Computed values

monoclinic AlAs6GaIn4 (Cm) was studied in PBEsol (remark: doubtful: the gap is so narrow that the bands may be crossed or inverted), where its computed VBM–CBM gap equals 0.02 eV. Ni$_{2}$PAs (P$\bar{6}$m2, No. 187) was studied in r2SCAN, where its computed VBM–CBM gap equals 0.00 eV. Within HSE06@PBE, a (001) slab of potassium iodide (about 11 Å thick, with Cs for the outermost K) is found to have a computed VBM–CBM gap of 4.68 eV. the fcc lanthanum(III) hydride (110) surface (9.7 Å film) was studied in PBE, where its computed VBM–CBM gap equals 0.24 eV. In the lab, bulk LaH3 (Fm-3m) shows an optical gap of 1.87 eV. Within PBE, a sheet of Hf2P3I3 (Pm) (1 layer) is found to have a computed VBM–CBM gap of 0.00 eV. Within HSEsol, Ga$_{2}$InSc$_{3}$N$_{6}$ (C2/m, No. 12) is found to have a computed VBM–CBM gap of 1.02 eV. hexagonal-diamond germanium (P6$_{3}$/mmc, No. 194) was studied in HSE06, where its computed VBM–CBM gap equals 0.43 eV. the CdPb$_{4}$STe$_{4}$ (11$\bar{2}$0) surface (R3m, No. 160) (8.8 Å film) was studied in HSE06, where its computed VBM–CBM gap equals 1.61 eV. the matlockite-type yttrium oxide chloride (100) surface (3.9 Å film) was studied in PBE0@PBE, where its computed VBM–CBM gap equals 7.28 eV. A (001) slab of AuSr$_{2}$C (about 10 Å thick, with Hg for the outermost Au) was studied in PBE, where its computed VBM–CBM gap equals 0.00 eV. Within HSE06, LuAlO3 (R32) is found to have a computed VBM–CBM gap of 6.10 eV. Within PBE, the Ga$_{6}$P$_{5}$As (100) surface (C2, No. 5) (5.9 Å film) is found to have a computed VBM–CBM gap of 0.40 eV.